Calculated properties

IrK4S4 (No. 12) was studied in HSE06 (remark: not the ground state; without LO-TO splitting), where its highest-frequency Γ mode without LO–TO splitting equals 391 cm^-1. Al2CuCo (No. 67) was studied in PBEsol (remark: without LO-TO splitting), where its highest-frequency Γ mode without LO–TO splitting equals 523 cm^-1. Within r²SCAN, HfCs2O3 (No. 14) (remark: without LO-TO splitting) is found to have a highest-frequency Γ mode without LO–TO splitting of 780 cm^-1. USi2 (No. 141) was studied in PBEsol (remark: without LO-TO splitting), where its highest-frequency Γ mode without LO–TO splitting equals 509 cm^-1. Within PBEsol, Cd8Pt (No. 139) (remark: without LO-TO splitting) is found to have a highest-frequency Γ mode without LO–TO splitting of 134 cm^-1. Within PET-OMat-S (machine-learned potential), CoAgK2Cl6 (No. 164) (remark: without LO-TO splitting) is found to have a highest-frequency Γ mode without LO–TO splitting of 319 cm^-1. Within MEAM (force field), Co2FeMn3 (No. 123) (remark: without LO-TO splitting) is found to have a highest-frequency Γ mode without LO–TO splitting of 250 cm^-1. Within PET-OMat-S (machine-learned potential), Ga2NiCo (No. 6) (remark: without LO-TO splitting) is found to have a highest-frequency Γ mode without LO–TO splitting of 273 cm^-1.